Computed values

Q: What does HSE06 ΔSCF on r2SCAN+rVV10 geometries give for a surface Hf atom (bonded to 7 O; 2.6 Å below the surface's top heavy atom; one of 9 alike) of hydroxylated (1̄11) facet of m-HfO₂ bearing 2.3 terminal and 2.3 bridging OH groups plus 2.3 adsorbed H₂O per nm² (remark: its lab check passed, but had no case like this; less sure for a transition metal in a compound)?
A: The core-level Hf 4f7/2 binding-energy shift (relative to the substrate's own line) is 0.20 eV.